Computed values

crystal; symmetry; case; functional; remark; result
interstitial Ru atom in borosilicate glass with a B:Si ratio of 4:15; -; in charge state +3, EF = (E_VBM + E_CBM)/2, averaged over the most favourable site per cell; PBEsol on r²SCAN geometries; "not checked against measurements; the glass is a bond-switching model"; "solution energy referenced to bulk Ru 11.14 eV; solution energy relative to a free Ru atom 3.37 eV"
cubic Sc2O3; Ia-3; F on O's site next to interstitial H, in its lowest form at each charge; HSE; "the pair may not be bound; not checked against measurements"; "hydrostatic strain-induced shift in formation energy for charge state q = +2 at ΔV/V = -1.5%, with EF at the valence band maximum 78 meV; hydrostatic strain-induced shift in formation energy for charge state q = +2 at ΔV/V = +1.5%, with EF at the valence band maximum -79 meV; ΔEf at -2% biaxial strain in the (001) plane, lowest-energy defect orientation, q = +2, EF = E_VBM 179 meV; ΔEf at +2% biaxial strain in the (001) plane, lowest-energy defect orientation, q = +2, EF = E_VBM 22 meV; change in defect formation energy at -1% strain under uniaxial stress along [110] for charge state +2, most favorable orientation, Fermi level at the VBM 33 meV; change in defect formation energy at +1% strain under uniaxial stress along [110] for charge state +2, most favorable orientation, Fermi level at the VBM -9 meV"